crystal & symmetry & theory & remark & net magnetic moment μ [μB/atom] \\
\hline
double perovskite Ba2YNbO6 & - & HSE06 & - & 0.00 \\
orthorhombic Zn2F5 & Immm, no. 71 & r²SCAN+rVV10 & the magnetic order is undecided & 0.08 \\